Calculated properties

Co2GaGe in Fm-3m by r²SCAN -> ρ 9.17 g/cc, signed distance to the hull of all other phases (positive above) 87 meV/atom, cohesive energy 4.10 eV/atom, density of states at the Fermi energy 0.31 per eV per atom
low-temperature Co3Sn2 by r²SCAN -> volume per atom 15 A^3/atom
perovskite yttrium chromite by r2SCAN+U -> maximum local magnetic moment 2.38 μ_B, volume magnetization μ_0M 0.00 T, energy by which FM order is favored over the best competing order -25 meV per magnetic atom [measured: ordered moment 2.96 μB (for Cr, 4.2 K)]
Bi2Se6Sn3 in R-3m, #166 by optB86b-vdW -> total magnetic moment per atom 0.0 μB per atom